First-principles data

When the (10-12) surface of CrRu3Si2 (P-3m1) is calculated with r²SCAN, the work function φ is 4.67 eV.
We ran r²SCAN on calcium magnesium dioxide (CaMgO$_2$) (P4/nmm, tetragonal) and found that its ρ$_{calc}$ is 3.40 g/cm^3, its energy relative to competing phases is 88 meV atom⁻¹ and its cohesive energy E$_c$ is 5.38 eV per atom.
We ran r2SCAN+rVV10 on CuAl$_2$SiTe$_6$ (R$\bar{3}$m, rhombohedral) and found that its ρ$_{calc}$ is 5.85 g/cm^3, its energy relative to competing phases is 151 meV atom⁻¹, its cohesive energy E$_c$ is 3.32 eV per atom and its electronic density of states at the Fermi level N(E$_F$) is 0.49 per eV per atom.
When Li$_2$Bi$_4$Se$_7$ (P$\bar{3}$m1, trigonal) is calculated with r2SCAN+rVV10, the heat of formation is -0.63 eV per atom.
When Ti$_3$VRu$_4$Os$_4$Ge$_4$ (P$\bar{4}$3m, cubic) is calculated with GGA-PBEsol, the compression modulus is 268 GPa.
When Fe$_5$O$_8$ (P4$_3$2$_1$2, tetragonal) is calculated with r2SCAN+U, the site magnetic moment (max.) is 3.84 Bohr magnetons, the μ_0M_s is 0.32 T and the energy change from FM to the most stable non-FM ordering is -249 meV per magnetic atom.
When Ba4LaTi5H6O9 (R3m) is calculated with r²SCAN, the net magnetization is 0.04 Bohr magnetons per atom.
We ran LDA+U on CaCu3O4 (Pm-3n) and found that its spin-spiral rotation angle per unit length (generalized Bloch theorem) is 0 ° per nm.